{"compound": "BaMg2Cl6", "space_group": "P-31m, no. 162", "method": "r²SCAN+rVV10", "self-trapped hole (STH) binding energy [eV]": 1.13, "hole polaron level depth (ε_pol − E_VBM) [eV]": 3.02}
{"compound": "AgCd2AlTe4", "space_group": "I-4, no. 82", "method": "r²SCAN+rVV10", "remark": "no self-trapped carrier was found", "self-trapped hole (STH) binding energy [eV]": 0.00}
{"compound": "Hg3BeTe4", "space_group": "I-42m", "method": "r²SCAN+rVV10", "remark": "no self-trapped carrier was found", "self-trapped hole (STH) binding energy [eV]": 0.00}
{"compound": "defect chalcopyrite mercury gallium telluride", "method": "DFT-r2SCAN", "remark": "no self-trapped carrier was found", "self-trapped hole (STH) binding energy [eV]": 0.00}
{"compound": "InAlN2", "space_group": "Pna21, no. 33", "method": "DFT-r2SCAN", "remark": "no self-trapped carrier was found", "self-trapped hole (STH) binding energy [eV]": 0.00}
{"compound": "NaAgO", "space_group": "I4/mmm, no. 139", "method": "DFT-r2SCAN", "remark": "no self-trapped carrier was found", "self-trapped hole (STH) binding energy [eV]": 0.00}
{"compound": "rhombohedral BaCeO3", "space_group": "R-3c", "method": "r²SCAN+rVV10", "remark": "no self-trapped carrier was found", "self-trapped hole (STH) binding energy [eV]": 0.00}
{"compound": "SrCeN2", "space_group": "R-3m", "method": "DFT-r2SCAN", "remark": "no self-trapped carrier was found", "self-trapped hole (STH) binding energy [eV]": 0.00}
{"compound": "MgAl2O4 spinel", "space_group": "Fd-3m", "method": "DFT-r2SCAN", "self-trapped hole (STH) binding energy [eV]": 0.67, "hole polaron level depth (ε_pol − E_VBM) [eV]": 2.09}
{"compound": "ScInTe3", "space_group": "R3m, no. 160", "method": "r²SCAN+rVV10", "remark": "no self-trapped carrier was found", "self-trapped hole (STH) binding energy [eV]": 0.00}
{"compound": "chalcopyrite silver gallium selenide", "method": "DFT-r2SCAN", "remark": "no self-trapped carrier was found", "self-trapped hole (STH) binding energy [eV]": 0.00}
{"compound": "In2SnTe", "space_group": "I-42d, no. 122", "method": "r²SCAN+rVV10", "remark": "no self-trapped carrier was found", "self-trapped hole (STH) binding energy [eV]": 0.00}
{"compound": "hafnium oxide", "space_group": "Pbcn, no. 60", "method": "DFT-r2SCAN", "self-trapped hole (STH) binding energy [eV]": 0.71, "hole polaron level depth (ε_pol − E_VBM) [eV]": 1.93, "depth of the small hole polaron state localised on oxygen [eV]": 1.93}
{"compound": "DyAsTe", "space_group": "Pnma, no. 62", "method": "DFT-r2SCAN", "remark": "no self-trapped carrier was found", "self-trapped hole (STH) binding energy [eV]": 0.00}
{"compound": "TlIn3Se4", "space_group": "I422, no. 97", "method": "DFT-r2SCAN", "remark": "no self-trapped carrier was found", "self-trapped hole (STH) binding energy [eV]": 0.00}
{"compound": "CdSbP", "space_group": "C2", "method": "r²SCAN+rVV10", "remark": "no self-trapped carrier was found", "self-trapped hole (STH) binding energy [eV]": 0.00}